H-terminated Si(111) with one H per top-layer Si atom, etch step (*Si)GeH(OH)2 → *SiH + Ge(OH)2(g) (Ge(OH)2 leaving), 1.15 nm² cell; transition-state theory on RPBE//r²SCAN+rVV10 (remark: r2SCAN+rVV10 missed its lab check on barriers); log10 of the barrier-crossing rate constant in s⁻¹ at 25 °C -13.2; log10 of the barrier-crossing rate constant in s⁻¹ at 250 °C -2.0; log10 of the barrier-crossing rate constant in s⁻¹ at 600 °C 4.0
Si(001)-(2×1):H surface, apart from the reacting sites, reaction Ge2H6(g) → GeH3* + GeH3* (dissociative adsorption; GeH3 goes to the Si atom and GeH3 to the Ge atom) at the two atoms of one dimer (bare Si and bare Ge), 2.36 nm² cell; transition-state theory on rev-vdW-DF2//r²SCAN+rVV10 (remark: r2SCAN+rVV10 missed its lab check on barriers; a lower path may exist); log10(k/s⁻¹) from the adsorbed state at 800 °C 9.6; log10(k/s⁻¹) from the adsorbed state at 1000 °C 10.1
NH₂/NH-terminated β-Si₃N₄(0001) (6.0 NH₂ nm⁻², 6.0 NH nm⁻²), reaction N-BCl2* + N2H4 → N-BCl(NHNH2)* + HCl (co-reactant's ligand exchange; following N-H* + BCl3 → N-BCl2* + HCl; the grafted B is bonded to one NH of the surface), 1.50 nm² cell; transition-state theory on ωB97M-V//r²SCAN+rVV10 with a CCSD(T) cluster correction (remark: r2SCAN+rVV10 missed its lab check on barriers; the products lie above the transition state); log10(k/s⁻¹) from the adsorbed state at 400 °C 8.2
amorphous SiO₂ with an areal OH density of 4.1 groups/nm², reaction O-H* + O-WCl4* → (O)2WCl3* + HCl (later ligand exchange; following O-H* + WCl5 → O-WCl4* + HCl; the grafted W is bonded to one O and one OH of the surface), 1.45 nm² cell; transition-state theory on HSE06-D3(BJ)//r²SCAN+rVV10 with a ωB97M-V cluster correction (remark: r2SCAN+rVV10 missed its lab check on barriers; a higher saddle may lie on the way; a lower path may exist; one patch of a glass that a learned potential made; the products lie above the transition state); log₁₀ of the first-order rate constant for barrier crossing at 100 °C, in s⁻¹ 3.8; log₁₀ of the first-order rate constant for barrier crossing at 200 °C, in s⁻¹ 5.7; log₁₀ of the first-order rate constant for barrier crossing at 300 °C, in s⁻¹ 6.9; log₁₀ of the first-order rate constant for barrier crossing at 400 °C, in s⁻¹ 7.7